At the DD-RSH-CAM level, Mn_Mg in MgZnSe2 (P-4m2) (an ordered alloy) (remark: this charge state isn't settled) shows a minimum Mn–Se interatomic distance in charge state +1 of 2.53 angstrom, a Mn dopant offset from the lattice site at q = +1 of 0.03 angstrom, a minimum Mn–Se interatomic distance in charge state 0 of 2.57 angstrom and a Mn dopant offset from the lattice site at q = 0 of 0.01 angstrom.